When orthorhombic Mg2TiVIr2Zn2 in Pmn21 (superlattice, 2/2 stacking) is calculated with PBEsol, the R at 589 nm is 59.33 %, the refractive index n (λ = 589 nm) is 2.807, the Im(ñ) at 589 nm is 3.621, the refractive index n (λ = 193 nm) is 1.315 and the Im(ñ) at 193 nm is 1.994.
When Nb3Si in Pmmn is calculated with MS-PBEl, the R at 589 nm is 60.83 %, the refractive index n (λ = 589 nm) is 3.625, the Im(ñ) at 589 nm is 3.954, the refractive index n (λ = 193 nm) is 1.543 and the Im(ñ) at 193 nm is 2.634.
When tetragonal TaTiW2 in P4/mmm (superlattice, 1/1 stacking) is calculated with TM, the R at 589 nm is 47.95 %, the refractive index n (λ = 589 nm) is 2.839, the Im(ñ) at 589 nm is 2.660, the refractive index n (λ = 193 nm) is 1.054 and the Im(ñ) at 193 nm is 2.998.
We ran r2SCAN+rVV10 on tetragonal KNN (KNaNb2O6) in P4mm (superlattice, 2/2 stacking) and found that its R at 589 nm is 17.06 %, its refractive index n (λ = 589 nm) is 2.407, its Im(ñ) at 589 nm is 0.000, its refractive index n (λ = 193 nm) is 1.017 and its Im(ñ) at 193 nm is 1.268. As measured, Na0.5K0.5NbO3 (alloy, Amm2) has a refractive index of 2.247 (film, at 670 nm, in the basal plane, 298 K, waveguide refractometry).
When Hf2Ga in I4/mcm is calculated with LAK, the R at 589 nm is 40.82 %, the refractive index n (λ = 589 nm) is 2.652, the Im(ñ) at 589 nm is 2.142, the refractive index n (λ = 193 nm) is 2.603 and the Im(ñ) at 193 nm is 1.805.
When tetragonal sodium niobium oxide (NaNbO3) in P4mm is calculated with EV93, the R at 589 nm is 17.35 %, the refractive index n (λ = 589 nm) is 2.428, the Im(ñ) at 589 nm is 0.000, the refractive index n (λ = 193 nm) is 0.996 and the Im(ñ) at 193 nm is 1.108.
We ran WC on tetragonal TaPdPtNi in P4/nmm (superlattice, 1/1 stacking) and found that its R at 589 nm is 57.18 %, its refractive index n (λ = 589 nm) is 5.112, its Im(ñ) at 589 nm is 3.225, its refractive index n (λ = 193 nm) is 1.369 and its Im(ñ) at 193 nm is 2.233.
We ran r2SCAN-L on CrC in P63/mmc and found that its R at 589 nm is 53.10 %, its refractive index n (λ = 589 nm) is 3.534, its Im(ñ) at 589 nm is 3.095, its refractive index n (λ = 193 nm) is 2.080 and its Im(ñ) at 193 nm is 2.819.
When hexagonal CrMoAs4 in P-6m2 (superlattice, 1/1 stacking) is calculated with r2SCAN, the R at 589 nm is 45.65 %, the refractive index n (λ = 589 nm) is 4.376, the Im(ñ) at 589 nm is 1.817, the refractive index n (λ = 193 nm) is 1.363 and the Im(ñ) at 193 nm is 2.425.
When orthorhombic Sr4CdInSi2 in Pmm2 (superlattice, 2/2 stacking) is calculated with PBEsol, the R at 589 nm is 43.53 %, the refractive index n (λ = 589 nm) is 2.823, the Im(ñ) at 589 nm is 2.320, the refractive index n (λ = 193 nm) is 0.962 and the Im(ñ) at 193 nm is 1.624.
We ran r2SCAN on CdTi2Si in R-3m and found that its R at 589 nm is 51.32 %, its refractive index n (λ = 589 nm) is 2.805, its Im(ñ) at 589 nm is 2.927, its refractive index n (λ = 193 nm) is 1.116 and its Im(ñ) at 193 nm is 2.190.
We ran PBEsol on orthorhombic Ni2Pd2Si in Cmmm (superlattice, 1/1 stacking) and found that its R at 589 nm is 57.79 %, its refractive index n (λ = 589 nm) is 2.498, its Im(ñ) at 589 nm is 3.382, its refractive index n (λ = 193 nm) is 1.286 and its Im(ñ) at 193 nm is 1.736.